Calculated properties

r2SCAN+rVV10 predicts that Cs2Pt2Cd (R-3m) has a formation energy of -0.21 eV per atom.
r2SCAN predicts that rocksalt yttrium phosphide (Fm$\bar{3}$m, cubic) has a formation energy of -1.87 eV per atom. When it is measured, the formation enthalpy is -73.7 kcal/mol (NaCl type).
r2SCAN predicts that La$_2$ZrS$_5$ (Pnma, orthorhombic) has a formation energy of -2.30 eV per atom.
r2SCAN gives Cu$_3$FeS$_4$ (P3m1, trigonal) a formation energy of -0.35 eV per atom.
BEEF-vdW predicts that C15 YFe$_2$ has a formation energy of -0.08 eV per atom.
r2SCAN predicts that TaVC (P2/m, monoclinic) has a formation energy of -0.60 eV per atom.
rev-vdW-DF2 predicts that InSbSe3 (R3m) has a formation energy of -0.38 eV per atom.
r2SCAN+rVV10 predicts that Ca$_2$Mg(CO$_3$)$_3$ (P$\bar{3}$c1, trigonal) has a formation energy of -2.41 eV per atom.